substitutional N on the O site in amorphous In-Zn-O (In:Zn = 1:3) (O site whose first shell was Zn at 1.92, 1.96, 1.99 and 2.02 Å, electron chemical potential at the CBM, atomic chemical potentials set by ½N2 and ½O2) was studied in DFT-HSE06 (remark: a learned potential made the glass; not checked against measurements, and a related check on crystals missed; one site in one model), where its defect formation energy, q = +1 equals 4.78 eV and its defect formation energy, q = -1 equals 4.41 eV. Within RPBE//rev-vdW-DF2, MoCl(ads) on β-Mo2N(001) (Mo/N-term.) (remark: the same calculation in rev-vdW-DF2 missed its lab check) is found to have a formation energy relative to Mo(s), HCl(g) and H2(g) of -0.08 eV. Within r2SCAN+rVV10//rev-vdW-DF2, Al(CH3)I adsorbed on Al-terminated Al3Ta(110) (remark: the same calculation in rev-vdW-DF2 missed its lab check) is found to have a formation energy (reference phases: Al(s), CH4(g), HI(g), H2(g)) of -1.52 eV. AlO adsorbed on the W (110) facet was studied in RPBE//rev-vdW-DF2 (remark: the same calculation in rev-vdW-DF2 missed its lab check), where its formation energy relative to Al(s), H2O(g) and H2(g) equals -1.42 eV. Within DFT-HSE06, F at an interstitial site in low-density amorphous InGaZnO4, ρ = 4.75 g cm⁻³ (fluoride site at q = -1, F–Zn bond lengths 2.00 and 2.07 Å, Fermi level at the CBM, referenced to ½F2) (remark: a learned potential made the glass; not checked against measurements; one site in one model) is found to have a defect formation energy, q = -1 of -3.32 eV. Within RPBE//rev-vdW-DF2, NBN adsorbed on the Rh (211) facet (remark: the same calculation in rev-vdW-DF2 missed its lab check) is found to have a formation energy relative to NH3(g), BH3(g) and H2(g) of -0.08 eV. Within DFT-HSE06, Cl on O's site in amorphous In-Ga oxide (In:Ga = 2:1) (at an O site originally bonded to Ga at 1.90 Å, In at 2.14 Å, In at 2.20 Å, In at 2.43 Å, Fermi level at the conduction band minimum, against ½Cl2 and ½O2) (remark: a learned potential made the glass; not checked against measurements; one site in one model) is found to have a defect formation energy, q = +1 of 2.35 eV. Within optB88-vdW//rev-vdW-DF2, Al(N(CH3)2)2Cp adsorbed on the Al/Co-terminated CoAl(110) surface (remark: the same calculation in rev-vdW-DF2 missed its lab check; the program warned about an electronic state) is found to have a formation energy referenced to the free CpAl(N(CH3)2)2 molecule of -3.23 eV and a formation energy (reference phases: Al(s), CH4(g), NH3(g), H2(g)) of 5.69 eV. Within HISS, an O vacancy near the interface of Al2O3 on Al0.25Ga0.75N(0001) (3.9 Å into the amorphous Al2O3 from interface 2, the N face, (000-1), of Al0.25Ga0.75N against Al2O3, at a site bonded to 4 Al, Fermi level at the VBM of Al0.25Ga0.75N, against O2 molecules) (remark: one site in one model; not checked against measurements) is found to have a formation energy (q = +1) of 3.21 eV and a formation energy (q = 0) of 7.15 eV. Within r2SCAN+rVV10//rev-vdW-DF2, atomic H on O-precovered Mo(110) (14.3 O/nm²) (surface cell area 1.12 nm²) (remark: the same calculation in rev-vdW-DF2 missed its lab check on clean surfaces; the layer rearranges into a higher form than its reference, and a lower one may exist; an adsorbed atom has sunk below the surface; the search may have missed a lower arrangement of the layer) is found to have an E_f [reference species: H2(g)] of 1.07 eV and a change in E_ads with respect to the pristine surface (positive = less strongly bound) of 1.88 eV. a peroxy linkage formed by self-trapped holes (charge state +2) in an amorphous oxide of In and Ga in the atomic ratio 1:5 (located within a few Å of an O atom contributing to the VBM, whose bonds were originally 1.81 and 1.98 Å to Ga and 2.07 Å to In, εF at the CBM, relative to the defect-free host) was studied in DFT-r2SCAN (remark: a learned potential made the glass; not checked against measurements, and a related check on crystals missed; one site in one model; the holes would rather be in the valence band), where its defect formation energy, q = +2 equals 4.02 eV. CH2C(CH)CH2 adspecies on the Si termination of tetragonal WSi2(112) was studied in RPBE//rev-vdW-DF2 (remark: the same calculation in rev-vdW-DF2 missed its lab check), where its formation energy ΔEf with respect to gaseous CH4 and H2 equals 4.66 eV.